Simulation summary

At the DFT-HSE06 level, SnPb₂BaTe₄ (No. 123) (remark: without LO-TO splitting) shows a highest phonon wavenumber at q = 0 (without LO–TO splitting) of 139 cm-1. At the rev-vdW-DF2 level, BaAl2Ga2 (I4/mmm) shows a theoretical band gap of 0.00 eV.